hexagonal gadolinium trihydride in P$\bar{3}$c1 was studied in hybrid DFT (HSE06), where its electronic density of states near the Fermi level (within about 0.4 eV) equals 0.006 states/eV per atom and its highest spin moment of any atom equals 6.901 μB.
A substitutional magnesium impurity at the indium site in TiAl3-type Pd$_{3}$In in I4/mmm (1 in every 8 substituted) was studied in DFT (PBEsol), where its electronic density of states near the Fermi level (within about 0.4 eV) equals 0.624 states/eV per atom.
A substitutional gallium impurity at the aluminum site in ScNiAl in P31m (1 in every 9 substituted) was studied in TM (remark: doubtful: the cell's symmetry or starting geometry may have kept it from a lower structure), where its electronic density of states near the Fermi level (within about 0.4 eV) equals 0.701 states/eV per atom.
Within DFT (PBEsol), a substitutional germanium impurity at the aluminum site (next to 12 Al) in AuAl$_{7}$ in Fm$\bar{3}$m (1 in every 56 substituted) (remark: doubtful) is found to have an electronic density of states near the Fermi level (within about 0.4 eV) of 0.375 states/eV per atom.
Within DFT (r2SCAN), a substitutional lanthanum impurity at the calcium site in CaCu$_{2}$O$_{3}$ in Pmmn (1 in every 8 substituted) is found to have an electronic density of states near the Fermi level (within about 0.4 eV) of 0.308 states/eV per atom.
Within DFT (r2SCAN), a substitutional scandium impurity at the titanium site (12-fold site) in Ti$_{5}$Co$_{2}$ in P$\bar{1}$ (1 in every 20 substituted) is found to have an electronic density of states near the Fermi level (within about 0.4 eV) of 0.918 states/eV per atom.
A substitutional cobalt impurity at the iron site in a sheet of Fe$_{2}$NiTe$_{2}$ (1 in every 8 substituted) was studied in hybrid DFT (HSE06), where its electronic density of states near the Fermi level (within about 0.4 eV) equals 0.252 states/eV per atom, its spin polarisation near the Fermi level equals 23.26 %, its net magnetic moment of the simulation cell (spin only) equals 26.99 μB and its highest spin moment of any atom equals 3.249 μB.
A neutral interstitial oxygen atom in Sn$_{2}$S$_{3}$Te in P1 (supercell of 24 atoms) was studied in r2SCAN+D3(BJ), where its electronic density of states near the Fermi level (within about 0.4 eV) equals 0.151 states/eV per atom.